triclinic NiInF₆ (space group P-1, triclinic) was studied in r2SCAN+U, where its me* at 2° from [10−1] equals 3.2 mₑ and its me* at 12° from [111] equals 9.9 mₑ.

monoclinic Tl₅PaS₅ (space group C2/m, monoclinic) was studied in r2SCAN+rVV10, where its electron effective mass along b equals 0.75 mₑ, its electron effective mass me* at 4° from c equals 1.1 mₑ and its conduction-band effective mass 4° off the bc-plane normal equals 2.0 mₑ.